First-principles data

- KLiCd3S4 in R3m, pair: Cd Li: a learned potential, in random cells that it relaxed and DFT didn't E_ord (MLIP) 39 meV/atom
- TaVCoB5 in Cmcm, pair: Ta V: a learned potential, in random cells that it relaxed and DFT didn't E_ord (MLIP) -16 meV/atom
- NbNiIr in Imm2, pair: Ir Ni: a learned potential, in random cells that it relaxed and DFT didn't E_ord (MLIP) 38 meV/atom